Calculated properties

According to AM05, Sc4IrPtGa2 (space group #166) (-1.6% isotropic strain within the (0001) plane) has an electronic DOS in a window of about ±0.2 eV centered on the Fermi energy of 0.500 states/eV per atom.
According to r2SCAN, Ag3Cu3Sn2 (space group #25) has an electronic DOS in a window of about ±0.2 eV centered on the Fermi energy of 0.249 states/eV per atom.
At the PBE level, In2Ga2NAs3 (space group #160) shows an electronic DOS in a window of about ±0.2 eV centered on the Fermi energy of 0.098 states/eV per atom.
According to optB88-vdW, ruthenium(III) bromide (space group #193) (-2.4% isotropic strain within the (0001) plane) has an electronic DOS in a window of about ±0.2 eV centered on the Fermi energy of 0.716 states/eV per atom.
According to LDA, MoGeSi (space group #107) (+3% isotropic strain within the (001) plane) (remark: doubtful) has an electronic DOS in a window of about ±0.2 eV centered on the Fermi energy of 0.111 states/eV per atom.
According to GFN1-xTB (tight binding), NbMoSe4 (space group #187) (-1.2% isotropic strain within the (0001) plane) (remark: doubtful: it relaxed to a cell whose proportions differ from the given one's by over 8%) has an electronic DOS in a window of about ±0.2 eV centered on the Fermi energy of 0.794 states/eV per atom, an energy difference ΔE with respect to the unstrained lattice of 2.140 meV/atom and an average of the two in-plane principal stresses (tension taken as positive) of -1.683 GPa.
At the PBEsol level, PbGe3 (space group P63mc) shows an electronic DOS in a window of about ±0.2 eV centered on the Fermi energy of 0.174 states/eV per atom.
At the MS2 level, TiTaNb2N4 (space group #10) (external pressure of 2.5 GPa) shows an electronic DOS in a window of about ±0.2 eV centered on the Fermi energy of 0.445 states/eV per atom.